| compound | space group | functional | volume per atom [A^3/atom] |
|---|---|---|---|
| tetragonal Zr₂Pt₄AlSi₃ | P-4m2, #115 | r²SCAN | 16 |
| tetragonal ScNiPt₆ | P4/mmm, #123 | r²SCAN | 15 |